Calculated properties

According to RPBE on rescaled rev-vdW-DF2 geometries, substitutional C at a site 1.4 Å below the Mo(100) surface (optimized geometry has C off its nominal site) (remark: the same calculation in rev-vdW-DF2 missed its lab check on pure metals; metastable, as a structure with a displaced host atom lies lower) has a substitution energy (C taken from gaseous CH4 minus 2 H2, Mo returned to solid Mo) of 2.28 eV and a segregation energy (from the like site 4.6 Å deep, negative if this site is favored) of -1.69 eV. According to RPBE on rescaled rev-vdW-DF2 geometries, S in place of one Rh atom in the top plane of the Rh(100) surface (S relaxes off the site) (remark: the same calculation in rev-vdW-DF2 missed its lab check on pure metals) has a substitution energy (S taken from gaseous H2S minus H2, Rh returned to solid Rh) of -1.49 eV and a segregation energy (from the like site 3.7 Å deep, negative if this site is favored) of -3.09 eV. According to rev-vdW-DF2, substitutional Ge at a site 3.9 Å below the Pd(100) surface (remark: this method missed its lab check on pure metals) has a substitution energy (Ge taken from solid Ge, Pd returned to solid Pd) of -1.72 eV. At the BEEF-vdW on rescaled rev-vdW-DF2 geometries level, copper incorporated substitutionally at one lattice site 4.0 Å into ferromagnetic cobalt from its (0001) surface (remark: the same calculation in rev-vdW-DF2 missed its lab check on pure metals) shows a substitution energy (Cu taken from solid Cu, Co returned to ferromagnetic solid Co) of 0.47 eV.